| crystal | system | theory | remark | result |
|---|---|---|---|---|
| amorphous HfO2 with 6.7 OH per nm² | reaction Ru(tmm)(CO)3 → Ru(tmm)(CO)2* + CO (Ru(tmm)(CO)3 = tricarbonyl(trimethylenemethane)ruthenium) at a full inhibitor layer of acetylacetone (enol) (bound by Hacac + OH* → C5H7O2* + H2O; 3.3 per nm²), 1.19 nm² cell, gas at 10 Pa | transition-state theory on ωB97M-V//r2SCAN+rVV10 | not checked against measurements; from a constrained structure, not a true saddle; one patch of a glass that a learned potential made; with estimated vibrations | log10 of the rate constant of the reaction from the adsorbed state in s⁻¹ (250 °C) -27.4 |
| non-crystalline TiO2 with 4.1 surface OH groups per square nanometer | reaction O-[C5H13O2Si]* + MoO2Cl2 → O-MoOCl2(O[C5H13O2Si])* at a full inhibitor layer of trimethoxy(propyl)silane (bound by Si(nPr)(OMe)3 + H* → SiC5H13O2* + CH4O; 2.0 per nm²), 1.46 nm² cell, gas at 10 Pa | transition-state theory on optB88-vdW//r2SCAN+rVV10 | not checked against measurements; an unconfirmed saddle; one patch of a glass that a learned potential made; with estimated vibrations | log10 of the rate constant of the reaction from the adsorbed state in s⁻¹ (400 °C) -1.5 |
| methyl-terminated amorphous SiO2 with residual OH (2.8 Si-CH3 and 1.4 OH per nm²), a model of SiOCH | reaction O-[C3H9Si]* + Ru(EtCp)(dmpd) → O-Ru(EtCp)* + [C3H9Si]dmpd (Ru(EtCp)(dmpd) = (2,4-dimethylpentadienyl)(ethylcyclopentadienyl)ruthenium) at a full inhibitor layer of (dimethylamino)trimethylsilane (bound by SiMe3(NMe2) + H* → SiC3H9* + C2H7N; 0.7 per nm²), 1.45 nm² cell, gas at 10 Pa | transition-state theory on rev-vdW-DF2//r2SCAN+rVV10 | not checked against measurements; one patch of a glass that a learned potential made; the slab may have a lower form; with estimated vibrations | log10 of the rate constant of the reaction from the adsorbed state in s⁻¹ (250 °C) -17.2 |
| non-crystalline Ta2O5 with 4.7 surface OH groups per square nanometer | reaction O-[C5H13O2Si]* + MoO2Cl2 → O-MoO2Cl* + [C5H13O2Si]Cl at a full inhibitor layer of trimethoxy(propyl)silane (bound by Si(nPr)(OMe)3 + H* → SiC5H13O2* + CH4O; 1.6 per nm²), less one molecule per cell,, 1.27 nm² cell, gas at 10 Pa | transition-state theory on rev-vdW-DF2//r2SCAN+rVV10 | not checked against measurements; an unconfirmed saddle; one patch of a glass that a learned potential made; the slab has a lower form; with estimated vibrations | log10 of the rate constant of the reaction from the adsorbed state in s⁻¹ (400 °C) -1.9 |
| bare (100) face of TiN | reaction [C4H9O3P]H* + MoCl5 → [C4H9O3P]MoCl4* + HCl at a full inhibitor layer of butylphosphonic acid (bound by BuPO3H2 → PC4H10O3* + ½ H2; 5.6 per nm²), 1.78 nm² cell, gas at 10 Pa | transition-state theory on optB88-vdW//r2SCAN+rVV10 | not checked against measurements; from a constrained structure, not a true saddle; the adsorbed precursor is ionized, so this holds only at about one per cell; with estimated vibrations | log10 of the rate constant of the reaction from the adsorbed state in s⁻¹ (400 °C) -36.7 |
| pristine Cu(111) | reaction Ru(EtCp)2 → Ru(EtCp)* + EtCp* (Ru(EtCp)2 = bis(ethylcyclopentadienyl)ruthenium) at a full inhibitor layer of acetic acid (bound by AcOH → C2H3O2* + ½ H2; 6.7 per nm²), less one molecule per cell,, 1.48 nm² cell, gas at 10 Pa | transition-state theory on optB88-vdW//r2SCAN+rVV10 | not checked against measurements; an unconfirmed saddle; the inhibitors move aside, over an unknown barrier; with estimated vibrations | log10 of the rate constant of the reaction from the adsorbed state in s⁻¹ (250 °C) -19.0 |
| pristine Mo(110) | reaction Mo(CO)6 → Mo(CO)5* + CO* at a full inhibitor layer of HCOOH (bound by HCOOH → CHO2* + ½ H2; 7.2 per nm²), 1.54 nm² cell, gas at 10 Pa | transition-state theory on optB88-vdW//r2SCAN+rVV10 | not checked against measurements; the inhibitors move aside, over an unknown barrier; with estimated vibrations | log10 of the rate constant of the reaction from the adsorbed state in s⁻¹ (250 °C) -21.0 |
| pristine Pt(111) | reaction HfCp2Me2 → Hf(C5H5)2Me* + Me* (HfCp2Me2 = bis(cyclopentadienyl)dimethylhafnium), 1.07 nm² cell, gas at 10 Pa | transition-state theory on optB88-vdW//r2SCAN+rVV10 | r2SCAN+rVV10 missed its lab check on sticking probabilities; a lower path may exist; a lower, reacted state exists; its electronic state is in doubt; with estimated vibrations | log10 of the rate constant of the reaction from the adsorbed state in s⁻¹ (250 °C) 10.7 |
| hydroxylated m-ZrO2(-111) slab carrying 4.5 bridging OH per nm² | reaction Zr(NMe2)4 → Zr(NMe2)3* + NMe2* (Zr(NMe2)4 = tetrakis(dimethylamido)zirconium) at a full inhibitor layer of acetic acid (bound by AcOH + OH* → C2H3O2* + H2O; 4.5 per nm²), less one molecule per cell,, 1.33 nm² cell, gas at 10 Pa | transition-state theory on ωB97M-V//r2SCAN+rVV10 | not checked against measurements; from a constrained structure, not a true saddle; with estimated vibrations | log10 of the rate constant of the reaction from the adsorbed state in s⁻¹ (250 °C) 2.9 |
| Cu2O(100) with 5.6×10¹⁴ cm⁻² bridging OH (copper native oxide model) | reaction O-H* + HfCpCl3 → O-HfCl3* + CpH (HfCpCl3 = trichloro(cyclopentadienyl)hafnium), 1.43 nm² cell, gas at 10 Pa | transition-state theory on HSE06-D3(BJ)//r2SCAN+rVV10 | r2SCAN+rVV10 missed its lab check on sticking probabilities; includes a rearrangement of the surface; with estimated vibrations | log10 of the rate constant of the reaction from the adsorbed state in s⁻¹ (250 °C) 3.3 |
| amorphous Si3N4 film surface with NH2 and NH site densities of 4.3 and 4.3 nm⁻², respectively | reaction N-H* + MoCl5 → N-MoCl4* + HCl at a full inhibitor layer of acetylacetone (enol) (bound by Hacac + NH2* → C5H7O2* + NH3; 3.4 per nm²), 1.16 nm² cell, gas at 10 Pa | transition-state theory on optB88-vdW//r2SCAN+rVV10 | not checked against measurements; from a constrained structure, not a true saddle; its edge-sharing tetrahedra may be unusually reactive; one patch of a glass that a learned potential made; the slab has a lower form; with estimated vibrations | log10 of the rate constant of the reaction from the adsorbed state in s⁻¹ (400 °C) -34.1 |
| pristine Ru(0001) | reaction Et2S → C2H5S* + C2H5* (Et2S = diethyl sulfide), 1.01 nm² cell, gas at 10 Pa | transition-state theory on rev-vdW-DF2//r2SCAN+rVV10 | this method missed its lab check on sticking probabilities; a lower path may exist; with estimated vibrations | log10 of the rate constant of the reaction from the adsorbed state in s⁻¹ (250 °C) 5.4 |